Simulation summary

clean (110) surface of molybdenum, bis(ethylcyclopentadienyl)ruthenium adsorbed on a full inhibitor layer of (dimethylamino)trimethylsilane (bound by SiMe3(NMe2) → SiC5H14N* + ½ H2; 2.0 per nm²), 1.54 nm² periodic slab model by transition-state theory on r2SCAN+rVV10 (remark: not checked against measurements; the adsorbed precursor has a lower state, perhaps behind a barrier; with estimated vibrations) -> Arrhenius desorption activation energy of the intact molecule at 250 °C 0.67 eV, log₁₀ of the Arrhenius prefactor for desorption of the intact molecule, in s⁻¹, at 250 °C 18.2, log10(k_des/s⁻¹) for molecular desorption at 150 °C 10.3, log10(k_des/s⁻¹) for molecular desorption at 250 °C 11.8, log10(k_des/s⁻¹) for molecular desorption at 350 °C 12.8
clean (110) surface of tungsten, Mo(CO)6 adsorbed on a full inhibitor layer of benzaldehyde (bound by benzaldehyde → C7H5O* + ½ H2; 2.0 per nm²), less one molecule per cell,, 1.48 nm² periodic slab model by transition-state theory on optB88-vdW//r2SCAN+rVV10 (remark: not checked against measurements; the adsorbed molecule has taken so much charge that it has all but reacted; with estimated vibrations) -> Arrhenius desorption activation energy of the intact molecule at 250 °C 4.46 eV, log10(k_des/s⁻¹) for molecular desorption at 150 °C -33.6, log10(k_des/s⁻¹) for molecular desorption at 250 °C -23.4, log10(k_des/s⁻¹) for molecular desorption at 350 °C -16.6
amorphous WO3 with 4.1 OH per nm² (a model of tungsten's native oxide), 3-hexyne adsorbed, 1.46 nm² cell by transition-state theory on ωB97M-V//r2SCAN+rVV10 (remark: not checked against measurements; one patch of a glass that a learned potential made) -> Arrhenius desorption activation energy of the intact molecule at 250 °C 0.78 eV, log10(k_des/s⁻¹) for molecular desorption at 150 °C 7.6, log10(k_des/s⁻¹) for molecular desorption at 250 °C 9.4, log10(k_des/s⁻¹) for molecular desorption at 350 °C 10.6, log10(k_des/s⁻¹) for molecular desorption at 450 °C 11.4
amorphous HfO2 with 6.7 OH per nm², methoxo(methyl)bis(methylcyclopentadienyl)hafnium adsorbed on a full inhibitor layer of trimethoxy(propyl)silane (bound by Si(nPr)(OMe)3 + H* → SiC5H13O2* + CH4O; 2.5 per nm²), less one molecule per cell,, 1.19 nm² cell by transition-state theory on optB88-vdW//r2SCAN+rVV10 (remark: not checked against measurements; one patch of a glass that a learned potential made; with estimated vibrations) -> Arrhenius desorption activation energy of the intact molecule at 250 °C 1.26 eV, log10(k_des/s⁻¹) for molecular desorption at 150 °C 3.8, log10(k_des/s⁻¹) for molecular desorption at 250 °C 6.6, log10(k_des/s⁻¹) for molecular desorption at 350 °C 8.6
methylated amorphous SiO2 as a model for SiOCH, with 2.8 Si–CH3 nm⁻² and 1.4 OH nm⁻², PCl3 adsorbed, 1.45 nm² periodic slab model by transition-state theory on r2SCAN+rVV10 (remark: not checked against measurements; one patch of a glass that a learned potential made; the slab may have a lower form) -> Arrhenius desorption activation energy of the intact molecule at 250 °C 0.39 eV, log₁₀ of the Arrhenius prefactor for desorption of the intact molecule, in s⁻¹, at 250 °C 16.1, log10(k_des/s⁻¹) for molecular desorption at 150 °C 11.4, log10(k_des/s⁻¹) for molecular desorption at 250 °C 12.3, log10(k_des/s⁻¹) for molecular desorption at 350 °C 12.9
clean TiN(100) surface, bis(ethylcyclopentadienyl)ruthenium adsorbed on a full inhibitor layer of thiophene (bound by thiophene → C4H3S* + ½ H2; 3.9 per nm²), 1.78 nm² periodic slab model by transition-state theory on r2SCAN+rVV10 (remark: not checked against measurements; with estimated vibrations) -> Arrhenius desorption activation energy of the intact molecule at 250 °C 0.77 eV, log₁₀ of the Arrhenius prefactor for desorption of the intact molecule, in s⁻¹, at 250 °C 18.2, log10(k_des/s⁻¹) for molecular desorption at 150 °C 9.1, log10(k_des/s⁻¹) for molecular desorption at 250 °C 10.9, log10(k_des/s⁻¹) for molecular desorption at 350 °C 12.0
clean (0001) surface of cobalt, MoO2Cl2 adsorbed on a full inhibitor layer of aniline (bound by aniline → C6H6N* + ½ H2; 2.0 per nm²), 1.47 nm² periodic slab model by transition-state theory on r2SCAN+rVV10 (remark: not checked against measurements; the inhibitors move aside, over an unknown barrier; with estimated vibrations) -> Arrhenius desorption activation energy of the intact molecule at 400 °C 1.80 eV, log₁₀ of the Arrhenius prefactor for desorption of the intact molecule, in s⁻¹, at 400 °C 17.2, log10(k_des/s⁻¹) for molecular desorption at 250 °C -0.2, log10(k_des/s⁻¹) for molecular desorption at 400 °C 3.7, log10(k_des/s⁻¹) for molecular desorption at 550 °C 6.2
clean (0001) surface of ruthenium, (cyclopentadienyl)tris(dimethylamido)hafnium adsorbed on a full inhibitor layer of benzaldehyde (bound by benzaldehyde → C7H5O* + ½ H2; 2.5 per nm²), less one molecule per cell,, 1.57 nm² periodic slab model by transition-state theory on rev-vdW-DF2//r2SCAN+rVV10 (remark: not checked against measurements; with estimated vibrations) -> Arrhenius desorption activation energy of the intact molecule at 250 °C 0.87 eV, log10(k_des/s⁻¹) for molecular desorption at 150 °C 8.7, log10(k_des/s⁻¹) for molecular desorption at 250 °C 10.7, log10(k_des/s⁻¹) for molecular desorption at 350 °C 12.1
a-Al2O3 (7.2 OH/nm²), HfCl4 adsorbed on a full inhibitor layer of butylphosphonic acid (bound by BuPO3H2 + OH* → PC4H10O3* + H2O; 5.4 per nm²), less one molecule per cell,, 1.11 nm² periodic slab model by transition-state theory on optB88-vdW//r2SCAN+rVV10 (remark: not checked against measurements; it binds more strongly between the inhibitors; one patch of a glass that a learned potential made; rates may be too high at low temperature; the reference layer relaxed to a lower form; the slab has a lower form; with estimated vibrations) -> Arrhenius desorption activation energy of the intact molecule at 250 °C 0.93 eV, log10(k_des/s⁻¹) for molecular desorption at 150 °C 6.5, log10(k_des/s⁻¹) for molecular desorption at 250 °C 8.6, log10(k_des/s⁻¹) for molecular desorption at 350 °C 10.0
clean (100) surface of copper, HfCl4 adsorbed on a full inhibitor layer of aniline (bound by aniline → C6H6N* + ½ H2; 3.9 per nm²), 1.01 nm² periodic slab model by transition-state theory on optB88-vdW//r2SCAN+rVV10 (remark: not checked against measurements; with estimated vibrations) -> Arrhenius desorption activation energy of the intact molecule at 250 °C 0.63 eV, log10(k_des/s⁻¹) for molecular desorption at 150 °C 8.9, log10(k_des/s⁻¹) for molecular desorption at 250 °C 10.4, log10(k_des/s⁻¹) for molecular desorption at 350 °C 11.4
native copper oxide modeled as Cu2O(100) with 5.6 bridging OH nm⁻², MoCl5 adsorbed on a full inhibitor layer of ethanol (bound by EtOH + OH* → C2H5O* + H2O; 5.6 per nm²), less one molecule per cell,, 1.43 nm² periodic slab model by transition-state theory on rev-vdW-DF2//r2SCAN+rVV10 (remark: not checked against measurements; with estimated vibrations) -> Arrhenius desorption activation energy of the intact molecule at 400 °C 1.05 eV, log10(k_des/s⁻¹) for molecular desorption at 250 °C 7.3, log10(k_des/s⁻¹) for molecular desorption at 400 °C 9.6, log10(k_des/s⁻¹) for molecular desorption at 550 °C 11.0
amorphous Si3N4 with 4.3×10¹⁴ cm⁻² NH2 and 4.3×10¹⁴ cm⁻² NH, bis(cyclopentadienyl)dimethylhafnium adsorbed on a full inhibitor layer of acetylacetone (enol) (bound by Hacac + NH2* → C5H7O2* + NH3; 3.4 per nm²), less one molecule per cell,, 1.16 nm² periodic slab model by transition-state theory on rev-vdW-DF2//r2SCAN+rVV10 (remark: not checked against measurements; one patch of a glass that a learned potential made; the slab has a lower form; with estimated vibrations) -> Arrhenius desorption activation energy of the intact molecule at 250 °C 0.59 eV, log10(k_des/s⁻¹) for molecular desorption at 150 °C 10.8, log10(k_des/s⁻¹) for molecular desorption at 250 °C 12.1, log10(k_des/s⁻¹) for molecular desorption at 350 °C 13.0
clean (111) surface of platinum, dicarbonyl(methylcyclopentadienyl)(nitrosyl)molybdenum adsorbed, 1.07 nm² periodic slab model by transition-state theory on optB88-vdW//r2SCAN+rVV10 (remark: not checked against measurements; its electronic state is in doubt) -> Arrhenius desorption activation energy of the intact molecule at 250 °C 2.67 eV, log10(k_des/s⁻¹) for molecular desorption at 150 °C -12.6, log10(k_des/s⁻¹) for molecular desorption at 250 °C -6.5, log10(k_des/s⁻¹) for molecular desorption at 350 °C -2.4, log10(k_des/s⁻¹) for molecular desorption at 450 °C 0.6
a-TiO2 (4.1 OH/nm²), bis(ethylcyclopentadienyl)ruthenium adsorbed on a full inhibitor layer of 3-hexyne (bound by hexyne + H* → C6H11*; 2.7 per nm²), less one molecule per cell,, 1.46 nm² periodic slab model by transition-state theory on HSE06-D3(BJ)//r2SCAN+rVV10 (remark: not checked against measurements; one patch of a glass that a learned potential made; with estimated vibrations) -> Arrhenius desorption activation energy of the intact molecule at 250 °C 1.06 eV, log10(k_des/s⁻¹) for molecular desorption at 150 °C 5.6, log10(k_des/s⁻¹) for molecular desorption at 250 °C 8.0, log10(k_des/s⁻¹) for molecular desorption at 350 °C 9.6